Simulation summary

| compound | case | functional | remark | result |
|---|---|---|---|---|
| SnCl4 adsorbed on hydroxylated monoclinic HfO2(-111), with 2.3 terminal OH and 2.3 bridging OH per nm² | coverage 0.76 per nm², intact | r2SCAN+rVV10 | a bond of the surface opens | Bader charge on the adsorbate (net, positive for electron loss) -0.16 e; change in vacuum level on adsorption 0.47 eV |
| bare Mo(110) | reaction MoO2Cl2 → MoO2Cl* + Cl* at a full inhibitor layer of hexanethiol (bound by HexSH → C6H13* + S* + ½ H2; 2.6 per nm²), 1.54 nm² cell, gas at 10 Pa | transition-state theory on optB88-vdW//r2SCAN+rVV10 | not checked against measurements; a higher saddle may lie on the way; from a constrained structure, not a true saddle; the inhibitors move aside, over an unknown barrier; with estimated vibrations | decadic logarithm of the rate coefficient in s⁻¹ for reaction out of the adsorbed state at 400 °C 10.8 |
| gaseous InMe(OMe) | name: methoxo(methyl)indium | ωB97M-V//ωB97X-D3(BJ) | - | In 5s character of the orbital vacated on vertical ionization 32 %; In 5p character of the orbital vacated on vertical ionization 26 %; C 2p character of the orbital vacated on vertical ionization 18 %; O 2p character of the orbital vacated on vertical ionization 12 %; hole-orbital weight outside the occupied free-atom shells (vertical ionization) 7 %; root-mean-square radius of the orbital emptied on vertical ionisation 2.0 angstrom |
| reactant complex of the gas-phase ligand exchange Ru(C2H5)Cp(CO)2 + Al(CH3)2Cl → RuCpCl(CO)2 + Al(C2H5)(CH3)2 | multiplicity: singlet | ωB97M-V//ωB97X-D3(BJ) | not checked against measurements | relative enthalpy at 298 K (vs. separated reactants) -43.0 kJ mol⁻¹ |
| amorphous ternary oxide containing gallium and zinc in a mole ratio of 1 to 5 | O atom (bonded to 1 Ga and 3 Zn; 3.49 Å from the defect) at an O vacancy holding one H (charge -1; as H on metal; the missing O was bonded to 4 Zn; nearest metals Zn at 1.7 Å, Zn at 2.1 Å, Zn at 2.2 Å, Zn at 2.7 Å and Ga at 3.1 Å) | LAK on r2SCAN geometries | such values missed their lab check; a learned potential made the glass; it may ionize in a larger cell; metals trap two of the electrons, and in HSE06 such forms are almost never as stable as charge +1; the sign means little, as η is near 1 | oxygen-17 quadrupolar coupling C_Q -1.54 MHz |
| amorphous In-Ga-Zn-O (In:Ga:Zn = 1:3:2) | O atom (neighbours Ga at 1.82 Å (which has 4 O), Ga at 1.87 Å (4 O), In at 2.15 Å (5 O)), pristine structure from quench run 7 | HSE06 ΔSCF on r2SCAN geometries | not checked against measurements; a learned potential made the glass | O 1s core-level binding energy shift relative to the O average in the defect-free film 0.14 eV |
| gaseous SiCl | name: chlorosilylidyne radical | r2SCAN-D4//ωB97X-D3(BJ) | this method's mean absolute error is over its lab check's limit | adiabatic EA 1.37 eV |
| adsorbed NH3 + adsorbed Br → adsorbed NH2 + adsorbed HBr on Si-terminated NbSi2(10-12) | - | rev-vdW-DF2 | this method missed its lab check | energy barrier measured from the isolated adsorbed reactants 1.35 eV |